Simulation summary

ZrMoCo6 in Pmm2 by EAM (force field) -> average volume per atom 13 Å³/atom